Calculated properties

With rev-vdW-DF2, we obtain for the reaction ZrCp2Cl2* + Al(C2H5)3* → Al(C2H5)3Cl* + ZrCp2Cl* on Al-terminated D023-ZrAl3(110) (remark: this method missed its lab check) an activation energy relative to the separately adsorbed reactants of 0.64 eV.
With LAK on r2SCAN geometries, we obtain for an O atom (bonded to 2 Ga and 1 Zn; 2.88 Å from the defect) at interstitial H (charge -1; as H on metal; nearest metals Zn at 1.7 Å, Zn at 1.7 Å, Ga at 2.5 Å, Ga at 3.1 Å and Ga at 3.3 Å) in amorphous gallium-zinc oxide (2:1 Ga:Zn) (remark: such values missed their lab check; a learned potential made the glass; usually not the lowest form at this charge; includes a lasting rearrangement of the glass; the sign means little, as η is near 1) a ¹⁷O quadrupolar coupling constant C_Q of 6.08 MHz.
With r2SCAN+rVV10, we obtain for a single Co adatom on Mo(110) with 0.25 ML Pb substituted into the top layer (remark: not checked against measurements; the adatom is metastable, as it's lower once it enters or rearranges the surface; a lower route may have been missed; the added element's arrangement is assumed) an adatom–surface atom exchange barrier, E_ex of 1.519 eV.
With DD-PBE0 on HSE06 geometries, we obtain for Ta_{i} in 4H-SiC in P63mc (4H polytype, charge +2, spin 1/2, about Cs symmetry, nucleus: Si with 4 C at 1.84 to 2.01 Å and 1 Ta at 2.51 Å, 2.51 Å from the atom with the most spin, mean of 2 alike) (remark: the isotropic part lacks core polarization) a ²⁹Si isotropic hf coupling (A_xx + A_yy + A_zz)/3 of 13.3 MHz and a ²⁹Si anisotropic HFCC A_aniso (A∥ = A_iso + 2A_aniso) of -1.41 MHz.
With RPBE//rev-vdW-DF2, we obtain for the O-transfer step from adsorbed CCHCHCHO to the Pt(111) surface, CCHCHCHO* → CHCHCHC* + O* a transition-state energy relative to the adsorbed reactant of 1.62 eV.
With r2SCAN on HSE06 geometries, we obtain for La on Zr's site next to Sr on Hf's site in HfZrO4 in Pc (polar orthorhombic phase, Hf and Zr in alternate (001) planes, charge 0, spin 1/2, about C1 symmetry, nucleus: Zr with 7 O at 2.11 to 2.19 Å, 2.14 Å from the atom with the most spin) (remark: the defect's images may have set the spin's place; the isotropic part lacks core polarization; in a test radical the isotropic part was over 25% off the all-electron value) an anisotropic component (A∥ − A_iso)/2 of the ⁹¹Zr hyperfine tensor of 0.27 MHz.
Calculations on the (Al_{Hf} + Ti_{Hf}) complex in monoclinic HfO2 (charge 0, spin 1/2, about C1 symmetry, nucleus: Al with 6 O at 1.85 to 2.10 Å, part of the defect, 2.1 Å from the atom with the most spin) with r2SCAN on HSE06 geometries (remark: a lower, rearranged state exists; the isotropic part lacks core polarization) yield an isotropic ²⁷Al HFCC of -15.4 MHz and a ²⁷Al dipolar hyperfine coupling b (A_∥ = a_iso + 2b) of 0.69 MHz.
With LAK on r2SCAN geometries, we obtain for an O atom (bonded to 3 In and 1 Ga at 1.86 to 2.41 Å) in amorphous In-Ga oxide (In:Ga = 2:1) (defect-free, quenched sample 4) (remark: such values missed their lab check; a learned potential made the glass) a ¹⁷O quadrupolar coupling constant C_Q of 2.84 MHz.